- PtS2Se2Sn (space group P2/m, no. 10): PBE+D3(BJ) (remark: without LO-TO splitting) highest Γ-point phonon frequency 301 cm^-1